DFT results

Q: What does DFT (PBE) give for CaZnHf2O4F4 in Cm (remark: doubtful: it includes the strain energy of another functional's geometry)?
A: The formation energy referenced to the R3m phases of CaHfO2F2 and ZnHfO2F2 is -17.36 meV per atom.